crystal  case  method  remark  O–Si bond length [Å]  d(O–Ga_ads) [Å]
OH-terminated α-cristobalite SiO2(101) bearing 4.9 single Si–OH groups per square nanometer  surface O atom (bonded to Si, and to Ga of the adsorbate; 0.3 Å below the adsorbate-free surface's top heavy atom) beside the adsorbed product of the step O-H* + GaMe3 → O-GaMe2* + CH4, coverage 0.61 per nm²  r2SCAN+rVV10  the product may have lower forms  1.59  1.87